First-principles data

Compound & Space group & Case & Theory & Remark & Result \\
\hline
ordered Hf₀.₅Zr₀.₂₅Ti₀.₂₅O₂ & C2/m & +0.5% biaxial strain in the (001) plane & PBEsol & - & volume 12.0 Å³/atom \\
Fe₃CoPt₂ intermetallic & P2/m & -3.6% biaxial strain in the (010) plane & PBEsol & doubtful & energy relative to the unstrained cell 40.99 meV/atom \\
Na₂ZnSnSe₄ (sodium zinc tin selenide) & I4̄2m & at 2 GPa & HSE06 & - & theoretical band gap 2.51 eV \\
Ge1 Hf1 O8 Si2 & P3 & +1.6% biaxial strain in the (0001) plane, other dimensions held & PBEsol & doubtful & hole mass (harmonic mean over directions) 2.358 m_e \\
Ru₆Cd₅P (ruthenium cadmium phosphide) & Immm & - & rev-vdW-DF2 & - & density of states within about 0.4 eV of the Fermi level 1.107 states/eV per atom; spin polarisation near the Fermi level -2.13 %; largest spin moment on one atom 0.506 μB \\
Mo₃Re₅ intermetallic & P4/mmm & - & LDA & - & volume 14.8 Å³/atom \\
As2 O2 S1 & C2 & +3% biaxial strain in the (001) plane & LMBJ & - & hole mass (harmonic mean over directions) 1.481 m_e \\
ordered Cs₂Zn₀.₅Cd₀.₅SbH & Pm & +0.5% uniaxial strain along [001] & r²SCAN & - & theoretical smallest direct gap 1.578 eV \\
sudovikovite (platinum(IV) selenide) & - & - & LDA & doubtful: it relaxed to a cell whose proportions differ from the given one's by over 8% & density of states within about 0.2 eV of the Fermi level 0.275 states/eV per atom; mean Fermi velocity 4.933 10⁵ m/s \\
WGe (tungsten germanide) & P4/nmm & - & r²SCAN & - & volume 15.2 Å³/atom \\
HfZr₂CrC₄ (hafnium zirconium chromium carbide) & P1 & Cm order & HSE03 & - & magnetic moment 0.26 μB/atom \\
V₂Mn₃CoSi₂ (vanadium manganese cobalt silicide) & R3m & - & r2SCAN+rVV10 & - & formation energy -0.49 eV/atom \\